Simulation summary

With r2SCAN+rVV10, we obtain for AgTe2Y [P-421m, #113] a static k value of 17.2.
Calculations on Cu3ScSe3 [R-3] with DFT-HSE06 yield a static k value of 18.5.
Calculations on MgTa2O6 (magnesium tantalate) [Pbcn, #60] with DFT-HSE06 yield a static k value of 17.4. Experiment gives MgTa2O6 (P42/mnm) a static permittivity of 28 (ceramic, 298 K).
Calculations on Mg2HgS3 [Cmc21] with r2SCAN+rVV10 yield a static k value of 9.0.
With r2SCANh, we obtain for Mg2O4Zr [C2/m, #12] a static k value of 13.7.
Calculations on CaHo2ZrN4 [Fmm2] with DFT-r2SCAN yield a static k value of 37.8.
With r2SCAN0, we obtain for YSnF7 [P21] a static k value of 6.0.
Calculations on CuAlTe2 [I-42d] with r2SCANh yield a static k value of 9.4.
Calculations on kesterite copper zinc germanium sulfide [I-4, #82] with DFT-HSE06 yield a static k value of 8.7.
With r2SCAN+U, with HSE06's ε∞, we obtain for GeNiO3 [R-3, #148] a static k value of 10.5.
With DFT-r2SCAN, we obtain for AgORb [I4/mmm, #139] a static k value of 6.1.
With DFT-r2SCAN, we obtain for α-magnesium orthogermanate a static k value of 7.5.
Calculations on Mg3SSe2 [Cmc21, #36] with DFT-HSE06 yield a static k value of 6.7.
Calculations on Tl2MoO4 (thallium molybdate) [C2, #5] with r2SCANh yield a static k value of 19.7.
With r2SCAN+rVV10, we obtain for MgO8Zn7 [P3m1, #156] a static k value of 8.3.
With r2SCAN+U, with HSE06's ε∞, we obtain for Fe6O15Ti4 [P-1, #2] a static k value of 23.0.